Calculated properties

Sr4OCl6 (P63mc); r2SCAN+rVV10 shifted to the HSE06 gap; E_onset (direct absorption, α = 1/μm) 6.40 eV; calculated energy difference ΔE (absorption onset minus band gap) 0.23 eV; E_onset (direct absorption, α = 10/μm) 7.04 eV; optical absorption coefficient for vertical transitions at a wavelength of 589 nm 0.00 per μm; ideal solar cell efficiency η (thickness L = 0.5 μm, direct absorption) 0.0 %